HfZrMo2C4 (C2/m); PET-MAD-S 1.6 (machine-learned potential); volume 11.4 Å3/atom
CoNiAl (P3m1); EAM (force field); volume 11.7 Å3/atom